According to hybrid DFT (HSE06), Fe2ZrGe (Fm-3m) has a volume of 13 Å^3/atom.